DFT results

formula, case, functional, remark, result
amorphous Al₂O₃/amorphous SiO₂ heterostructure, "O vacancy with added 2 H (charge +4; 1.4 Å into the amorphous Al2O3 from the interface; nearest its centre are O at 1.8 Å, H at 2.2 Å and O at 2.2 Å) in a stack", PBEsol on HSE06 geometries, atoms' shifts narrowly missed their lab check; one small model of the interface; includes a wider rearrangement of the stack; an unsure alignment; the passivant doesn't stay bonded at the defect, defect-induced initial-state Al 2p core-level shift for one atom 4.3 Å from the defect center 2.59 eV; defect-induced initial-state O 1s core-level shift for one atom 4.5 Å from the defect center 1.95 eV; defect-induced initial-state Al 2p core-level shift for one atom 4.8 Å from the defect center 1.98 eV; defect-induced initial-state O 1s core-level shift for one atom 4.8 Å from the defect center 1.60 eV; defect-induced initial-state Al 2p core-level shift for one atom 5.7 Å from the defect center 1.66 eV; defect-induced initial-state O 1s core-level shift for one atom 5.7 Å from the defect center 1.21 eV
bixbyite In₂O₃(001) capped with amorphous Al₂O₃, "O vacancy with added F (charge +1; 1.4 Å into the amorphous Al2O3 from the interface; nearest its centre are F at 0.0 Å, Al at 1.7 Å and O at 2.5 Å) in a stack", PBEsol on HSE06 geometries, atoms' shifts narrowly missed their lab check; one small model of the interface, "defect-induced initial-state Al 2p core-level shift for one atom 2.9 Å from the defect center 0.25 eV; defect-induced initial-state O 1s core-level shift for one atom 3.0 Å from the defect center 0.40 eV; initial-state O 1s core-electron binding energy shift (ΔCEBE) induced by the defect on one atom lying 3.1 Å from its centre, the 3rd of 3 classes at that radius from highest to lowest value 0.21 eV; initial-state O 1s CLS due to the defect, average of 2 atoms at r = 3.1 Å from the defect center, the 2nd highest of 3 sets at that distance 0.29 eV; defect-induced ΔEB(O 1s) (initial state, one atom 3.1 Å from the defect center, highest of 3 distinct values there) 0.63 eV; defect-induced initial-state O 1s core-level shift for one atom 3.2 Å from the defect center 0.25 eV"
amorphous Al₂O₃/amorphous InGa₃Zn₂O₈ heterostructure, "O vacancy with added 2 H (charge +2; 0.1 Å into the amorphous Al2O3 from the interface; nearest its centre are H at 0.6 Å, H at 1.4 Å and Al at 1.8 Å) in a stack", PBEsol on HSE06 geometries, atoms' shifts narrowly missed their lab check; one small model of the interface; includes a wider rearrangement of the stack, defect-induced initial-state Al 2p core-level shift for one atom 1.8 Å from the defect center 0.92 eV; defect-induced initial-state O 1s core-level shift for one atom 2.1 Å from the defect center 1.74 eV; defect-induced initial-state Ga 2p core-level shift for one atom 2.2 Å from the defect center 0.27 eV; defect-induced initial-state O 1s core-level shift for one atom 2.3 Å from the defect center 1.04 eV; defect-induced initial-state O 1s core-level shift for one atom 2.4 Å from the defect center 0.75 eV; defect-induced initial-state In 3d core-level shift for one atom 2.5 Å from the defect center 0.77 eV